DFT results

crystal, space group, method, V/N [Å³/atom]
trigonal Al₂AsP, P3m1, LDA, 21